First-principles data

r2SCAN+rVV10 run on Sn-substituted rutile TiO2 (1 Sn_Ti per 8-f.u. cell), (110) film clamped to the lattice of IrO2, space group P1, the ideal rutile cell's axes a ≤ b (remark: this method missed its lab check; the cell is polar, so this may be a frozen ferroelectric's response; r2SCAN+rVV10 missed a lab check of how strain shifts anatase's soft mode; undoped rutile TiO2 comes out much too soft) finished: soft-mode frequency along the a axis = 25 cm-1, soft-mode wavenumber along b = 25 cm-1, wavenumber of the soft transverse optical phonon polarised along c = 92 cm-1, soft-mode share of the a-axis lattice permittivity = 0.75, soft-mode share of the b-axis lattice permittivity = 0.75, soft-mode fraction of the ionic dielectric tensor component ε_ion,cc = 0.21
PBE0-D3(BJ)//ωB97X-D3(BJ) run on the gas-phase dissociative electron attachment e⁻ + NiOBr → NiBr + O⁻ (remark: not checked against measurements) finished: thermochemical threshold at 0 K = 2.02 eV
r2SCAN run on wurtzite GaN with Gd on 16.7% of the cation sites, (0001) film at 0% biaxial strain, one quasi-random Ga40Gd8N48 cell, uniform polarization reversal through the layered hexagonal structure (remark: not checked against measurements) finished: activation barrier for ferroelectric switching = 450.1 meV per formula unit, ΔE(reversed − initial), same dopant site occupancy = 4.3 meV per formula unit
ωB97X-D3(BJ) run on gaseous FeCl2(CO)2⁻, quartet, anion of: dicarbonyldichloroiron finished: ZPVE = 0.444 eV, lowest harmonic vibrational frequency = 47 cm-1, highest harmonic vibrational frequency = 2122 cm-1